Calculated properties

ωB97X-D3(BJ) gives the gas-phase abstraction CrO2Cl2 + SiCl3 → CrO2Cl + SiCl4 a Hirshfeld charge on the Cr in the first product of 0.77 e, a Si-Cl distance (new bond in the second product) of 2.02 Å, a Si-Cl Mayer bond order (new bond in the second product) of 1.25 and a Hirshfeld charge on the Si in the second product of 0.34 e.